compound; symmetry; system; method; remark; result; experimental value
Hf5Sn7O24; P2; -; G₀W₀@r2SCAN; -; calculated minimum direct gap minus fundamental gap from G0W0, excluding exciton binding 0.00 eV; -
(111) MgHf3O surface; Pm-3m; -; r2SCAN+rVV10; -; surface energy 1.68 J m-2; -
MnPt2Zn2Al2; R-3m; -; r²SCAN; -; "highest magnetic moment on any atom 3.74 μB; saturation magnetization 0.00 T; abs(P(E_F)) 0.00 %; magnetic energy difference ΔE = E_other − E_FM (lowest-energy other order) -21 meV per magnetic atom"; -
YPd; P213; -; r²SCAN; -; formation energy per atom -0.75 eV/atom; YPd (phase not stated): formation enthalpy -190 kJ/mol (298 K, high temperature calorimetry)
Tl2AlCl9; C2221; (010) surface; r²SCAN; -; "semilocal ionization energy 8.67 eV; semi-local DFT electron affinity (EA) 7.39 eV"; -
Ra2Bi2O7; Imma; -; r2SCAN+rVV10; -; magnetic moment 0.00 μ_B/atom; -
NaSnP; R3m; -; r2SCAN+rVV10; -; "crystal density 3.75 g/cm³; decomposition energy (negative if stable) 27 meV/atom; cohesive energy per atom 3.08 eV/atom"; -
Nd11As12Se11; Pm; -; r²SCAN; 4f levels left out; calculated band gap E_g 0.00 eV; -